Q: What does DFT-r2SCAN give for a Ga atom (bonded to 4 O; 3.09 Å from the defect) at interstitial H (charge -1; as a hydroxyl; nearest metals Ga at 2.3 Å, Ga at 2.4 Å, Ga at 3.0 Å, Ga at 3.0 Å and Ga at 3.1 Å) in low-density amorphous InGaZnO4 (5.53 g/cm³) (remark: such values missed their lab check; a learned potential made the glass; metals trap two of the electrons, and in HSE06 such forms are almost never as stable as charge +1; includes a lasting rearrangement of the glass)?
A: The quadrupole coupling C_Q of ⁷¹Ga is 16.9 MHz and the field-gradient asymmetry η is 0.81.